crystal & symmetry & theory & DOS near E$_{F}$ (about ±0.2 eV) [states/eV per atom] \\
\hline
AgGaS2 & P-6m2 & LDA & 0.378 \\